ZrFe2B4 (space group Immm) by SevenNet-0 (machine-learned potential) => bulk modulus 235 GPa
NaBiSn2O6 (space group C2/m) by DFT (PBEsol) => volume 16.3 Å³/atom
Cs3MoO8 (space group I-42m) by DFT (PBEsol) => largest spin moment on one atom 0.861 μB, median energy of the optical transitions 9.382 eV
Cu2HgSiSeTe3 (space group P1) by hybrid DFT (HSE06) (remark: doubtful: it includes the strain energy of another functional's geometry) => energy relative to the Cm order with 67% unlike pairs 17.49 meV/atom
Hf2Zr2C2SeS (space group P3m1), P3m1 order with 5% unlike pairs by DFT-LDA (remark: doubtful: it includes the strain energy of another functional's geometry) => energy relative to the P-6m2 order with 32% unlike pairs 3.286 meV/atom
YZrSbO6 (space group P-31m) by DFT (r2SCAN) => electron effective mass 0.60 m_e
Zn2V3MnO8 (space group R-3m) by DFT (PBEsol) => volume 10.4 Å³/atom
V2TiReS8 (space group Pm) by BEEF-vdW (remark: doubtful: it includes the strain energy of another functional's geometry) => energy relative to the Pmm2 order with 57% unlike pairs 5.997 meV/atom
CS2 (space group P42/mnm), (001)-plane biaxial strain: +2.25% by vdW-DF (remark: doubtful) => hole mass (harmonic mean over directions) 1.109 m_e
TaNbO5 (space group Pm), +2.4% biaxial strain in the (001) plane by DFT (r2SCAN) (remark: doubtful) => electron effective mass 0.48 m_e
USbSe (space group P4/nmm) by hybrid DFT (HSE06) => density of states within about 0.2 eV of the Fermi level 0.156 states/eV per atom, spin polarisation near the Fermi level 67.84 %, largest spin moment on one atom 2.697 μB [experimental value: ordered moment 1.5 μB (ZrSiS type, for U)]
SrSc2FeO6 (space group R-3) by DFT-LDA => theoretical band gap 0.00 eV
HfTi4MoSi4 (space group P4/m), +2.4% uniaxial strain along [110] by DFT-LDA => density of states within about 0.2 eV of the Fermi level 0.479 states/eV per atom
Cd2SnSe3S (space group P1) by DFT (PBEsol) => volume 27.0 Å³/atom
InAl4AsPSb3 (space group P1), P1 site ordering, fraction of unlike pairs = 80% by PET-OMAD-S+D3(BJ) (machine-learned potential) => shear modulus (Hill average) 27.46 GPa, Young's modulus (Hill average) 71.59 GPa, highest zone-centre vibration of the computed cell 412.1 cm⁻¹, energy relative to the Cm order -0.773 meV/atom, Poisson's ratio (Hill average) 0.303, Vickers hardness (empirical estimate) 4.147 GPa
C15 EuRh2 by BEEF-vdW => magnetic moment 2.15 μB/atom